Computed values

Pt$_3$CrY$_2$Si$_4$ in P$\bar{4}$m2; MS-B86bl; density of states within about 0.4 eV of the Fermi level 0.359 states/eV per atom; spin polarisation near the Fermi level -2.51 %; largest spin moment on one atom 2.782 μB
(100) AlIn$_2$PSb$_2$ surface in I$\bar{4}$m2, 6.6 Å thin film; r²SCAN; calculated smallest direct gap 0.905 eV